V-Cu-Zn compound VCu2Zn (space group P4/mmm) by r²SCAN => largest atomic moment 1.43 μB, magnetisation 0.00 T, size of the spin polarisation at Fermi level 0.00 %, lead of parallel spins over the best other order -124 meV per magnetic atom
AuRuF7 (space group P-1) by r2SCAN+rVV10 => largest atomic moment 1.49 μB, magnetisation 0.00 T, lead of parallel spins over the best other order -3 meV per magnetic atom
rubidium iron molybdenum oxide (RbFeMoO5) (space group P2_1) by r²SCAN => largest atomic moment 3.49 μB, magnetisation 0.00 T, lead of parallel spins over the best other order -329 meV per magnetic atom
Fe4CoNi3 (space group Im-3m) by r²SCAN => largest atomic moment 3.11 μB, magnetisation 2.07 T, size of the spin polarisation at Fermi level 78 %
Heusler Fe2TiGa by r2SCAN+rVV10 (remark: the magnetic order is undecided) => largest atomic moment 2.51 μB, magnetisation 0.80 T, size of the spin polarisation at Fermi level 67 %, lead of parallel spins over the best other order -15 meV per magnetic atom
HgSc8Cr8F48 (space group F-43m) by r2SCAN+U (remark: the magnetic order is undecided) => largest atomic moment 2.40 μB, magnetisation 0.00 T, lead of parallel spins over the best other order -1 meV per magnetic atom
aluminum vanadium selenide (Al2VSe4) (space group P-3m1) by r2SCAN+rVV10 => largest atomic moment 2.41 μB, magnetisation 0.00 T, lead of parallel spins over the best other order -51 meV per magnetic atom
Ba3RuO5 (space group C2/m) by r²SCAN (remark: the magnetic order is undecided) => largest atomic moment 1.15 μB, magnetisation 0.16 T, size of the spin polarisation at Fermi level 100 %, lead of parallel spins over the best other order 0.0 meV per magnetic atom
Ti-Cr-Ir compound TiCr2Ir3 (space group P4/mmm) by r²SCAN => largest atomic moment 2.79 μB, magnetisation 0.00 T, size of the spin polarisation at Fermi level 0.00 %, lead of parallel spins over the best other order -132 meV per magnetic atom
nickel iron chloride (NiFe2Cl6) (space group C2/m) by r2SCAN+U+rVV10 => largest atomic moment 3.61 μB, magnetisation 0.00 T, lead of parallel spins over the best other order -1 meV per magnetic atom
Ag4MnSO3 (space group P-3m1) by r2SCAN+rVV10 (remark: the magnetic order is undecided) => largest atomic moment 3.89 μB, magnetisation 0.00 T, size of the spin polarisation at Fermi level 0.00 %, lead of parallel spins over the best other order -1 meV per magnetic atom
manganese ruthenium copper arsenide (MnRuCu3As) (space group P2_1/m) by r²SCAN => largest atomic moment 4.02 μB, magnetisation 0.00 T, size of the spin polarisation at Fermi level 0.00 %, lead of parallel spins over the best other order -32 meV per magnetic atom
Rb-Fe-Al compound Rb2FeAl3 (space group C2/m) by r²SCAN => largest atomic moment 1.61 μB, magnetisation 0.00 T, size of the spin polarisation at Fermi level 0.00 %, lead of parallel spins over the best other order -395 meV per magnetic atom
NiSiO4 (space group Cmcm) by r2SCAN+U => largest atomic moment 0.88 μB, magnetisation 0.25 T, size of the spin polarisation at Fermi level 26 %, lead of parallel spins over the best other order 16 meV per magnetic atom
Nb-Mn-Al compound Nb2Mn3Al (space group P6_3/mmc) by r²SCAN => largest atomic moment 2.83 μB, magnetisation 0.00 T, size of the spin polarisation at Fermi level 0.00 %, lead of parallel spins over the best other order -185 meV per magnetic atom
scandium manganese silicide (ScMn3Si) (space group Cmcm) by r²SCAN => largest atomic moment 3.65 μB, magnetisation 0.00 T, size of the spin polarisation at Fermi level 0.00 %